Calculated properties

| Compound | Case | Method | Remark | Result |
|---|---|---|---|---|
| CH2CHCH* dissociation to CHCHCH* + H* at the (110) surface of molybdenum | - | r2SCAN+rVV10//rev-vdW-DF2 | the same calculation in rev-vdW-DF2 missed its lab check | activation barrier from the adsorbed reactant 0.40 eV |
| Ru(cyclo-CCH2CH2CHCHCH2CH2CH)(CO)3* → Ru(CO)3* + cyclo-CCH2CH2CHCHCH2CH2CH* on Ru(0001) | - | RPBE//rev-vdW-DF2 | a ligand is bound by another atom than usual; the saddle is mainly another motion than the bond's breaking | activation barrier from the adsorbed reactant 0.05 eV |
| decomposition of adsorbed Hf(NH)Cl3 to adsorbed HfCl3 and adsorbed NH on Hf/N-terminated HfN(100) | - | rev-vdW-DF2 | this method missed its lab check; only an estimate, as no saddle converged | activation barrier from the adsorbed reactant 2.46 eV |
| the reaction CHNC* → CH* + CN* on Ir(111) | - | r2SCAN+rVV10//rev-vdW-DF2 | the same calculation in rev-vdW-DF2 missed its lab check | activation barrier from the adsorbed reactant 0.71 eV |
| Rh(acac)(CO)* → Rh(CO)* + acac* on Rh(211) | acac: acetylacetonate | RPBE//rev-vdW-DF2 | - | activation barrier from the adsorbed reactant 0.47 eV |
| reaction CO* → C* + O* on Mo/Si-terminated tetragonal MoSi2(110) | - | rev-vdW-DF2 | this method missed its lab check; a much lower path may exist | activation barrier from the adsorbed reactant 1.70 eV; energy of the transition state relative to the gas-phase reactant -0.33 eV |